Mg5Rh6P [C2/m], Ni substituting for Rh (13-fold site), 1 in 12 | r²SCAN | lattice constant a: 7.509 Å | lattice constant b: 12.79 Å | lattice constant c: 4.304 Å | mean distance from the doped site to its 13 nearest neighbours: 2.744 Å | change in volume per atom: -0.366 %
Sb₂OS₂ [Cmc2₁, orthorhombic] | PBEsol | lattice constant a: 3.807 Å | lattice constant b: 15.39 Å | lattice constant c: 7.067 Å | density: 5.191 g/cm³ | mean distance to the nearest neighbour: 2.341 Å | shortest distance between two atoms: 2.123 Å [experiment: Sb2OS2 (kermesite, P-1): density = 4.6 g/cm³ (specific gravity of natural mineral)]
PtSbTe [P2₁3, cubic], Bi dopant on a Pt site (BiPt), 1 in 8 | r²SCAN | lattice constant a: 6.723 Å | mean distance from the doped site to its 6 nearest neighbours: 3.061 Å | change in volume per atom: 5.502 %
C14 YbOs₂ | r²SCAN | lattice constant a: 5.270 Å [experiment: a = 5.268, c = 8.69 Å (MgZn2 type (C14))]
WTi₅C₄Si₂ [P3m1, trigonal], Ga dopant on a Si site (GaSi) (next to 6 Ti), 1 in 8 | r²SCAN | lattice constant a: 3.074 Å | lattice constant c: 17.57 Å | mean distance from the doped site to its 6 nearest neighbours: 2.734 Å | change in volume per atom: 0.510 %
Ni2Sn2Sb [P21/m] | r²SCAN | lattice constant a: 5.168 Å | lattice constant b: 4.003 Å | lattice constant c: 9.140 Å | density: 8.409 g/cm³ | mean distance to the nearest neighbour: 2.604 Å | β of the conventional cell: 95.56 °
Ga3AlAs4 [Cm], Se substituting for As (site 1 of 4), 25% Se | r²SCAN | lattice constant a: 14.80 Å | lattice constant b: 4.214 Å | lattice constant c: 6.824 Å | mean distance from the doped site to its 4 nearest neighbours: 2.534 Å | change in volume per atom: 3.017 %
Mn₂Pd₇Sn₃ [I4/mmm, tetragonal] | r²SCAN | lattice constant a: 4.427 Å | lattice constant c: 19.87 Å
Hf₃ZrO [P1, triclinic] | r²SCAN | lattice constant a: 5.625 Å | lattice constant b: 6.055 Å | lattice constant c: 6.055 Å
rocksalt InN | r²SCAN | lattice constant a: 4.655 Å
Sc₃Ru₂Al [P4/mmm, tetragonal] | r²SCAN | lattice constant a: 3.272 Å | lattice constant c: 9.779 Å | density: 5.774 g/cm³ | mean distance to the nearest neighbour: 2.778 Å | mean distance from Sc to its 13 nearest neighbours: 2.981 Å
Y₂ZnSn [P2₁/m, monoclinic] | r²SCAN | lattice constant a: 5.999 Å | lattice constant b: 4.227 Å | lattice constant c: 8.601 Å | density: 5.818 g/cm³ | mean distance to the nearest neighbour: 2.917 Å | β of the conventional cell: 108.7 °